Al2O3(0001) (α phase, clean surface), Cl atom (bonded to Al of the surface; Cl-surface Al 2.12 Å) of the adsorbed product of the step HfCl3* → HfCl2* + Cl* (earlier: HfCl4 dissociates at its bond to Cl), θ = 0.73 nm⁻²
functional: HSE06 ΔSCF on r2SCAN+rVV10 geometries
remark: its lab check passed, but had no case like this; the product may have lower forms
core-level Cl 2p3/2 binding energy (from the vacuum level of the adsorbate-free surface, calibrated to one measured line): 202.77 eV

OH-terminated α-cristobalite SiO2(101) bearing 4.9 single Si–OH groups per square nanometer, Cl atom (bonded to Sn; 4.5 Å above the adsorbate-free surface's top heavy atom) of intact adsorbed SnCl4, θ = 0.61 nm⁻²
functional: r2SCAN ΔSCF on r2SCAN+rVV10 geometries
remark: its lab check passed, but had no case like this
core-level Cl 2p3/2 binding energy (from the vacuum level of the adsorbate-free surface, calibrated to one measured line): 204.71 eV

bare (100)-oriented silicon surface with asymmetric dimers in a primitive (2×2) pattern, Cl atom (bonded to Si of the surface; 1.6 Å above the adsorbate-free surface's top heavy atom) of reacted InCl3 (split into In (on Si) and 3 × Cl (on Si)), θ = 0.85 nm⁻²
functional: HSE06 ΔSCF on r2SCAN+rVV10 geometries
remark: its lab check passed, but had no case like this; other products may be lower
core-level Cl 2p3/2 binding energy (from the vacuum level of the adsorbate-free surface, calibrated to one measured line): 203.67 eV